Ga2InN3 in P-3m1
functional: GGA-PBEsol
D_calc: 7.857 g/cc
average nearest-neighbour interatomic distance: 2.159 Å
lattice constant a: 3.085 Å
lattice parameter c: 7.596 Å
average distance from the Ga site to its 6 nearest neighbors: 2.141 Å

TaMoN2 in P-6m2, at 2 GPa
functional: r2SCAN+rVV10
computed bandgap energy: 0.00 eV

ordered Zr0.5Ti0.5O2 in I-4m2
functional: MACE-MPA-0 (machine-learned potential)
volume: 13.4 Å³/atom

ordered Mg0.5Zn0.5O in R-3m
functional: r²SCAN
remark: doubtful: it includes the strain energy of another functional's geometry
energy per atom referenced to the Pc structure: -2.16 meV atom⁻¹